DFT results

crystal & space group & case & method & remark & result \\
\hline
monoclinic gallia & - & Ga-N pair (Ga_i–N_O), most stable geometry for each charge state & r2SCAN & not checked against measurements & relaxation volume in charge state +2 with the Fermi level at the valence band maximum 16.6 Å^3; V_rel (q = +2, EF = CBM) 31.1 Å^3; gradient of formation energy against tensile biaxial strain, (001) plane, charge +2, p-type limit (EF at VBM) -219 meV/%; formation energy change per unit tensile strain under [100] uniaxial stress, q = +2, EF at the valence band maximum -109 meV/% \\
Cu2O & Pn-3m & Zn on Cu's site next to a vacancy of O, in its lowest form at each charge & HSE06 & not checked against measurements & relaxation volume in charge state +1 with the Fermi level at the valence band maximum -15.9 Å^3; V_rel (q = +1, EF = CBM) -12.1 Å^3; gradient of formation energy against tensile biaxial strain, (001) plane, charge +1, p-type limit (EF at VBM) 34 meV/%; formation energy change per unit tensile strain under [110] uniaxial stress, q = +1, EF at the valence band maximum 11 meV/% \\
zinc blende gallium(III) arsenide & - & B-As pair (B_Ga–As_Ga), most stable geometry for each charge state & r2SCAN & - & relaxation volume in charge state +2 with the Fermi level at the valence band maximum -13.5 Å^3; V_rel (q = +2, EF = CBM) 22.0 Å^3; (dE_f/dε_∥)_min over orientations, (001) biaxial strain, tension positive, q = +2, EF = E_VBM 68 meV/%; upper bound over defect orientations of the formation energy change per unit tensile biaxial strain in the (001) plane, charge +2, Fermi level at VBM 74 meV/%; dE_f/dε for uniaxial stress ∥ [110] (ε > 0 in tension, q = +2, EF = E_VBM, min. over orientations) 32 meV/%; strain coefficient of the formation energy (tension positive) for uniaxial loading along [110] with free lateral relaxation, most positive over orientations, charge +2, Fermi level at EV 38 meV/% \\
4H-SiC & P63mc & interstitial C next to interstitial F, in its lowest form at each charge & HSE06 & the spin is unsure; not checked against measurements & relaxation volume in charge state -1 with the Fermi level at the valence band maximum 17.3 Å^3; V_rel (q = -1, EF = CBM) 16.9 Å^3; gradient of formation energy against tensile biaxial strain, (001) plane, charge -1, p-type limit (EF at VBM) -462 meV/%; dE_f/dε for uniaxial stress ∥ [100] (ε > 0 in tension, q = -1, EF = E_VBM, min. over orientations) -284 meV/%; strain coefficient of the formation energy (tension positive) for uniaxial loading along [100] with free lateral relaxation, most positive over orientations, charge -1, Fermi level at EV -133 meV/% \\
monoclinic HfO2 & P21/c & Al on Hf's site next to S on O's site, in its lowest form at each charge & DD-r2SCAN & not checked against measurements & relaxation volume in charge state -1 with the Fermi level at the valence band maximum 12.2 Å^3; V_rel (q = -1, EF = CBM) 10.9 Å^3; gradient of formation energy against tensile biaxial strain, (001) plane, charge -1, p-type limit (EF at VBM) -54 meV/%; formation energy change per unit tensile strain under [100] uniaxial stress, q = -1, EF at the valence band maximum -88 meV/% \\
titanium monosilicide & Pnma & P at a vacancy trap on the Si sublattice, P adjacent to 2 Si and 7 Ti & r2SCAN & rough, from a coarse k-mesh & trace of the relaxation volume tensor -2.4 Å^3 \\
B3 aluminum arsenide & - & vacancy-Te pair (V_As–Te_As), most stable geometry for each charge state & DD-r2SCAN & not checked against measurements & relaxation volume in charge state 0 -12.0 Å^3; biaxial strain coefficient of the defect formation energy ((001) plane, tensile positive), lowest value over all orientations, charge state 0 -23 meV/%; biaxial strain coefficient of the defect formation energy ((001) plane, tensile positive), highest value over all orientations, charge state 0 230 meV/%; minimum ∂E_form/∂ε over orientations, uniaxial tension along [110] with lateral relaxation, charge state 0 -29 meV/%; dE_f/dε for uniaxial stress ∥ [110] (ε > 0 in tension, q = 0, max. over orientations) 127 meV/% \\
calcium fluoride & Fm-3m & vacancy-Cd pair (V_Ca–Cd_Ca), in the lowest-energy configuration along its migration path & PBEsol & a rival form or path lies close; not checked against measurements & relaxation volume in charge state -2 with the Fermi level at the valence band maximum 16.4 Å^3; V_rel (q = -2, EF = CBM) -5.3 Å^3 \\
alpha-quartz silicon dioxide & P3221 & O-Hf pair (O_i–Hf_Si), most stable geometry for each charge state & r2SCAN & depends on the cell's size; not checked against measurements & relaxation volume in charge state -2 with the Fermi level at the valence band maximum 45.3 Å^3; V_rel (q = -2, EF = CBM) 15.4 Å^3; gradient of formation energy against tensile biaxial strain, (001) plane, charge -2, p-type limit (EF at VBM) -264 meV/%; dE_f/dε for uniaxial stress ∥ [100] (ε > 0 in tension, q = -2, EF = E_VBM, min. over orientations) -119 meV/%; strain coefficient of the formation energy (tension positive) for uniaxial loading along [100] with free lateral relaxation, most positive over orientations, charge -2, Fermi level at EV -92 meV/% \\
zinc telluride & F-43m & H-vacancy pair (H_i–V_Zn), most stable geometry for each charge state & r2SCAN & not checked against measurements & relaxation volume in charge state 0 -6.7 Å^3; biaxial strain coefficient of the defect formation energy ((001) plane, tensile positive), lowest value over all orientations, charge state 0 -1 meV/%; biaxial strain coefficient of the defect formation energy ((001) plane, tensile positive), highest value over all orientations, charge state 0 29 meV/%; minimum ∂E_form/∂ε over orientations, uniaxial tension along [110] with lateral relaxation, charge state 0 -11 meV/%; dE_f/dε for uniaxial stress ∥ [110] (ε > 0 in tension, q = 0, max. over orientations) 27 meV/% \\
anatase titania & - & Y-Al pair (Y_Ti–Al_Ti), most stable geometry for each charge state & DD-r2SCAN & not checked against measurements & relaxation volume in charge state 0 14.8 Å^3; formation energy sensitivity to equibiaxial tensile strain in the (001) plane for the defect with charge 0, ∂E_form/∂ε -10 meV/%; minimum ∂E_form/∂ε over orientations, uniaxial tension along [100] with lateral relaxation, charge state 0 -47 meV/%; dE_f/dε for uniaxial stress ∥ [100] (ε > 0 in tension, q = 0, max. over orientations) 39 meV/% \\
CuAu-I ordered InGaAs2 & P-4m2 & Pt on Ga's site, an ordered alloy, in its lowest form at each charge & r2SCAN & not checked against measurements & relaxation volume in charge state -1 with the Fermi level at the valence band maximum -2.6 Å^3; V_rel (q = -1, EF = CBM) -18.0 Å^3; gradient of formation energy against tensile biaxial strain, (001) plane, charge -1, p-type limit (EF at VBM) -83 meV/%; change in formation energy per unit tensile strain under uniaxial stress along [100] of the tetragonal cell, charge state -1, Fermi level at the valence band maximum -41 meV/% \\
ZrAl & Cmcm & vacancy-N pair (V_Al–N_i), in a hole beside the vacant site & r2SCAN & - & ΔV_rel, 192-site supercell -3.5 Å^3; shortest defect–Al distance 2.08 Å; separation between the N defect and the vacancy center 2.17 Å \\
beta-Si3N4 & P63/m & C on Si's site next to Hf on Si's site, in its lowest form at each charge & r2SCAN & not checked against measurements & relaxation volume in charge state +1 with the Fermi level at the valence band maximum 6.7 Å^3; V_rel (q = +1, EF = CBM) 9.0 Å^3 \\
α-aluminium oxide & - & Zn-Y pair (Zn_Al–Y_Al), most stable geometry for each charge state & HSEsol & not checked against measurements & relaxation volume in charge state 0 16.8 Å^3 \\
ordered Hf0.5Zr0.5O2 & Pc & Ta-Mg pair (Ta_Hf–Mg_Hf), alloy with ordered site occupancies, energetically preferred defect structure taken separately for each charge & r2SCAN & not checked against measurements & relaxation volume in charge state -2 with the Fermi level at the valence band maximum 0.9 Å^3; V_rel (q = -2, EF = CBM) -3.2 Å^3 \\
zircon-type hafnium orthosilicate & - & vacancy-Ti pair (V_Si–Ti_Hf), most stable geometry for each charge state & r2SCAN & not checked against measurements & relaxation volume in charge state -3 with the Fermi level at the valence band maximum 6.4 Å^3; V_rel (q = -3, EF = CBM) -5.5 Å^3 \\
zinc-blende GaP & F-43m & interstitial Sb, in the lowest form on its migration path & PBEsol & a rival form or path lies close; not checked against measurements & relaxation volume in charge state -1 with the Fermi level at the valence band maximum 34.7 Å^3; V_rel (q = -1, EF = CBM) 38.1 Å^3 \\
ScAl & Pm-3m & He at a vacancy trap on the Sc sublattice, He adjacent to 8 Al and 6 Sc & r2SCAN & rough, from a coarse k-mesh & trace of the relaxation volume tensor -5.0 Å^3 \\
rutile GeO2 & P42/mnm & interstitial K, in the lowest form on its migration path & HSE06 & not checked against measurements & relaxation volume in charge state +1 with the Fermi level at the valence band maximum 27.1 Å^3; V_rel (q = +1, EF = CBM) 35.5 Å^3 \\
zinc-blende GaSb & F-43m & Cr on Ga's site, in its lowest form at each charge & HSE06 & not checked against measurements & relaxation volume in charge state -1 with the Fermi level at the valence band maximum 3.8 Å^3; V_rel (q = -1, EF = CBM) -20.8 Å^3; (dE_f/dε_∥)_min over orientations, (001) biaxial strain, tension positive, q = -1, EF = E_VBM -73 meV/%; upper bound over defect orientations of the formation energy change per unit tensile biaxial strain in the (001) plane, charge -1, Fermi level at VBM 15 meV/%; dE_f/dε for uniaxial stress ∥ [110] (ε > 0 in tension, q = -1, EF = E_VBM, min. over orientations) -36 meV/%; strain coefficient of the formation energy (tension positive) for uniaxial loading along [110] with free lateral relaxation, most positive over orientations, charge -1, Fermi level at EV 7 meV/% \\
zinc blende indium(III) phosphide & F-43m & interstitial Ca atom (Ca_i), in the lowest-energy configuration along its migration path & PBEsol & a rival form or path lies close; the same calculation in r2SCAN missed its lab check & relaxation volume in charge state +2 with the Fermi level at the valence band maximum 29.1 Å^3; V_rel (q = +2, EF = CBM) 54.8 Å^3 \\
periclase (magnesia) & - & Li-B pair (Li_Mg–B_Mg), most stable geometry for each charge state & DD-r2SCAN & not checked against measurements & relaxation volume in charge state +1 with the Fermi level at the valence band maximum 1.8 Å^3; V_rel (q = +1, EF = CBM) 12.2 Å^3 \\
Ni & Fm-3m & interstitial B, ferromagnetic, most stable site, B next to 6 Ni & RPBE & rough, from a coarse k-mesh & trace of the relaxation volume tensor 8.5 Å^3 \\